{"compound": "hexagonal ordered Pd₂Ge₀.₅Si₀.₅", "space_group": "No. 187", "method": "AM05", "remark": "doubtful: it includes the strain energy of another functional's geometry", "formation energy [eV per atom]": -0.5}
{"compound": "cubic VSi", "space_group": "No. 225", "method": "PBE", "formation energy [eV per atom]": 0.0}